First-principles data

r²SCAN run on Y2MgPt3Ga4 (P-4m2, #115) finished: states at the Fermi level = 0.50 per eV per atom